DFT results

Compound, Symmetry, Case, Method, Remark, Result
tetragonal Mg4FeRh5(101) surface, "P4/mmm, no. 123", 12.0 Å thick film, r2SCAN, doubtful, net spin moment 0.44 μB/atom
cubic Pd7Al, "Fm-3m, no. 225", "Pd(Al)[0] defect, simulation box of 32 atoms", mBEEF, -, N(E) within ~0.4 eV of EF 1.227 states/eV per atom
monoclinic SnGe5Te6, "Pm, no. 6", "Va(Ge)[0] defect (site 1 of 3), relative to the pure elements, supercell of 24 atoms", SevenNet-l3i5 (machine-learned potential), -, defect formation enthalpy ΔHf 0.27 eV
K3Cu3P2, R-3m, "neutral He interstitial, 32-atom cell", r2SCAN, -, maximum host-atom displacement 0.603 Å
CrPd2Au6, C2/m, -, PET-OMat-S (machine-learned potential), not the ground state, bulk modulus B0 117 GPa
chalcopyrite AgAlS2, "I-42d, no. 122", "Ir(Al) defect, 1/8 substitution", PBEsol, -, substitution energy 4.50 eV
Zr2AlSi2, C2/c, -, PBEsol, -, Debye temperature from elastic constants 509.0 K
tetragonal Mg2GaHg5Te8, "I-42m, no. 121", two widely spaced dopants, r2SCAN, doubtful, M_tot per cell 0.500 μ_B; maximum atom-resolved spin moment 0.115 μ_B; pairwise interaction energy ΔE_int (positive = repulsive) 0.544 eV
Y5Hf3As8, R-3m, "Sb substituting for As (next to 3 Hf and 3 Y), 1 in 16", LDA, doubtful: it includes the strain energy of another functional's geometry, substitution energy 1.16 eV
cubic V4Co3Ru, "Im-3m, no. 229", -, PBEsol, -, net spin moment 0.77 μB/atom
cubic NpSb(001) surface, "Fm-3m, no. 225", 12.2 Å thick film, r2SCAN, -, surface energy 0.38 J/m^2
rhombohedral Al6BP7, "R3m, no. 160", "Va(P)[0] defect (site 6 of 7), relative to the pure elements, supercell of 42 atoms", r2SCAN, -, defect formation enthalpy ΔHf 4.36 eV